We ran MS0 on MgZrMn4 (space group F-43m) and found that its density of states N(E) averaged over approximately EF ± 0.2 eV is 0.992 states/eV per atom. When TaPt5 (space group C2/m) (under biaxial strain of +3% in the (001) plane) is calculated with r²SCAN+SOC, the density of states N(E) averaged over approximately EF ± 0.2 eV is 0.612 states/eV per atom, the strain energy is 28.73 meV atom⁻¹ and the half-trace of the in-plane stress tensor (compression negative) is 9.535 GPa.